Simulation summary

crystal; space group; method; remark; result
Sr5Bi2OS; P4/mmm; HSE; -; "calculated direct band gap 1.47 eV; calculated band-gap energy (incl. SOC) 0.90 eV; calculated lowest direct bandgap including spin-orbit interaction 0.90 eV"
C22H34Cu2I2O4S4; C2/m; HSE; -; "calculated direct band gap 3.64 eV; calculated band-gap energy (incl. SOC) 3.51 eV; calculated lowest direct bandgap including spin-orbit interaction 3.55 eV"
TlHg3Cl7; C2/m; r²SCAN+rVV10; -; "calculated direct band gap 2.97 eV; calculated band-gap energy (incl. SOC) 2.47 eV"
TbTmH2Br4; P-6m2; HSE; 4f levels left out; calculated direct band gap 4.68 eV